1. amorphous form of InGaZnO₄, Ga atom (with a share of the trapped electrons; neighbours O at 1.88, 1.91 and 1.93 Å; nearest metal Ga at 2.70 Å; 3.1 Å from the defect) at interstitial H (charge -1; as a hydroxyl; nearest metals Zn at 2.6 Å, Zn at 2.7 Å, In at 2.7 Å, Ga at 3.1 Å and Ga at 3.3 Å): r2SCAN (remark: such values missed their lab check; a learned potential made the glass; metals trap two of the electrons, and in HSE06 such forms are almost never as stable as charge +1; includes a lasting rearrangement of the glass; the sign means little, as η is near 1) ⁷¹Ga quadrupole coupling C_Q (eQV_zz/h) -21.5 MHz, quadrupolar asymmetry parameter η_Q 0.95